orthorhombic Y2PtP2S (#71), no spin; r2SCAN+rVV10; average volume per atom: 20.6 A^3/atom
trigonal Co2Sn2Ge (#164); PET-MAD, harmonic, on a structure that the potential relaxed and DFT didn't; wavenumber of the lowest-lying q = 0 optical phonon computed with an ML potential (negative for an unstable mode): 12 cm⁻¹; ω_max(Γ) (MLIP, no LO-TO splitting): 338 cm⁻¹; lowest phonon frequency at cell-doubling wavevectors from a machine-learning potential (negative if imaginary): 4 cm⁻¹; largest imaginary phonon frequency from a machine-learning potential (given as negative, 0 if none): 0 cm⁻¹; highest phonon frequency from a machine-learned interatomic potential: 338 cm⁻¹; mean phonon frequency ⟨ω⟩ (MLIP): 169 cm⁻¹
cubic Ti3VRu4Os4Ge4 (#215); PBEsol; magnetic moment: 0.06 μB per atom
monoclinic YScF6 (#11); r2SCAN; formation energy per atom: -4.34 eV per atom